DFT results

ordered Na0.8K0.2H (space group R-3m) | PBEsol (remark: doubtful) | mean electron effective mass 0.53 m_e
Cd7S4Te3 (space group Imm2) | r2SCAN | mean electron effective mass 0.12 m_e